With harmonic transition-state theory on rev-vdW-DF2, we obtain for the H-transfer step from adsorbed CH₃CH₂CH₂C to the Ru(0001) surface, CH₃CH₂CH₂C* → CH₂CH₂CH₂C* + H* (remark: this method missed its lab check on barriers) a log10 of the forward rate coefficient in s⁻¹ at 200 °C of 6.3, a log10 of the forward rate coefficient in s⁻¹ at 300 °C of 7.3, a log10 of the forward rate coefficient in s⁻¹ at 400 °C of 8.0 and a log₁₀(k_−1/s⁻¹), reverse step, per site with θ = 1 for each reacting adsorbate, T = 300 °C of 4.6.
With HSE06 on r2SCAN geometries, we obtain for a Zn atom (neighbours O at 1.95, 2.10, 2.15, 2.16 and 2.19 Å; nearest metal Zn at 2.67 Å; 4.4 Å from the defect) at interstitial H (charge 0; as H on metal; nearest metals Zn at 1.7 Å, Zn at 1.7 Å, Zn at 3.3 Å, Ga at 3.4 Å and In at 3.5 Å) in amorphous In-Ga-Zn-O (In:Ga:Zn = 1:1:4) (remark: a learned potential made the glass; the structure isn't a minimum in HSE06; this form is never the stable one in HSE06) a local s spin magnetization inside the PAW sphere of -0.004 electrons, a np↑ − np↓ within the atomic PAW sphere of -0.002 electrons and a d contribution to the atomic spin moment inside the PAW sphere of 0.007 electrons.
With r2SCAN+rVV10, we obtain for one cobalt atom on free-standing monolayer 1H-WS₂ with oxygen in place of one sulfur of the upper face (remark: this method missed its lab check) a binding energy at the global-minimum site with respect to the free atom, positive if bound of 2.14 eV, a saddle-point energy for passing through, measured from the free-atom limit of 1.67 eV, an E_f at the lowest-energy site (μ_Co = bulk Co) of 2.76 eV, a transition-state energy for passing through the sheet, relative to bulk Co of 6.56 eV, an energy of the lowest-energy site referenced to the adatom on the pristine sheet of 0.01 eV and a saddle-point energy for permeation through the sheet, relative to an adatom on the pristine sheet of 3.81 eV.
Calculations on an interstitial Na atom (Naᵢ) in α-tellurium dioxide (P4₁2₁2) with DD-RSH-CAM yield a nearest-neighbour distance dNN of Na (neighbour: O), charge +1 of 2.11 Å.